DFT results

r²SCAN+rVV10 run on cubic Hg7Cd24InSe32 in P-43m finished: ρ = 6.10 g/cm^3, decomposition energy ΔEd (compound minus competing phases) = 17 meV atom⁻¹, cohesive energy Ec = 2.57 eV atom⁻¹, DOS(EF) = 0.04 per eV per atom
HSE run on tetragonal In2SiTe in I-42d finished: volume per atom = 31.9 A^3/atom